Simulation summary

A nitrogen–boron divacancy (VN–VB) in boron nitride (BN) in F-43m (charge +2, spin 1, about C3v symmetry, nucleus: B with 4 N at 1.56 to 1.57 Å, 2.9 Å from the atom with the most spin, mean of 3 alike) was studied in HSE06 (remark: in a test radical the isotropic part was over 25% off the all-electron value), where its smallest-magnitude principal value of the ¹¹B hyperfine tensor equals -0.24 MHz, its intermediate-magnitude principal value of the ¹¹B hyperfine tensor equals -1.30 MHz, its largest-magnitude principal value of the ¹¹B hyperfine tensor equals -1.49 MHz and its core spin-polarisation contribution to the ¹¹B Fermi contact term equals 0.11 MHz.